{"formula": "KBrCl2", "sg": "R-3m, #166", "xc": "PBEsol", "reciprocal of the direction-averaged inverse hole effective mass [m_0]": 1.684, "polycrystalline shear modulus in the Voigt-Reuss-Hill approximation [GPa]": 3.95, "E_VRH [GPa]": 10.80, "C11 [GPa]": 19.07, "C12 [GPa]": 13.67}